Calculated properties

substitutional Cl at the Rh site of the Σ5 (310)[001] symmetric tilt grain boundary in CsCl-type RhAl, replacing Rh at the most compressed boundary site, coverage of one solute atom per 0.84 nm² / r²SCAN (remark: not checked against measurements; the solute relaxes over 1 Å off that site) / segregation energy from a substitutional site in bulk RhAl (negative if bound) -1.10 eV